Calculated properties

Within DFT-r2SCAN, Fr2TlF5 in P4/mmm is found to have an average Bader charge of Fr of 0.94 e, an average Bader charge of Tl of 1.89 e and an average Bader charge of F of -0.76 e.

TlPuO4 in P21/c was studied in r²SCAN+U, where its average Bader charge of Tl equals 0.87 e, its average Bader charge of Pu equals 2.79 e and its average Bader charge of O equals -0.91 e.